Mg2Pd3Sn in C2/m by HSE => average volume per atom 16.5 Å^3/atom
ZrCuSi in Pnma, No. 62 by GGA-PBEsol => average volume per atom 15.1 Å^3/atom
Ag3PTe4 in Pmn21 by PET-OMAD-S (machine-learned potential) => average volume per atom 29.4 Å^3/atom
Ta2Mo5 in R-3m, No. 166 by PET-OMat-S (machine-learned potential) => average volume per atom 16.4 Å^3/atom
WRu2Ir in Cmcm, No. 63 by GGA-PBEsol => average volume per atom 14.0 Å^3/atom
hexagonal NbB2 by GGA-PBEsol => average volume per atom 9.1 Å^3/atom
ScMnSi in P4/nmm, No. 129 by GGA-PBEsol => average volume per atom 15.5 Å^3/atom
Ta10W in C2/m by EAM (force field) => average volume per atom 17.8 Å^3/atom
Ba4SO3 in Cmce, No. 64 by r²SCAN => average volume per atom 23.9 Å^3/atom
AlGa3Si2O10 in Cm, No. 8 by GGA-PBEsol => average volume per atom 9.9 Å^3/atom
Fe4PdNi7 in Cmmm, No. 65 by EAM (force field) => average volume per atom 11.5 Å^3/atom
Ti5WCo4 in P4/mmm, No. 123 by r2SCAN+rVV10 => average volume per atom 13.4 Å^3/atom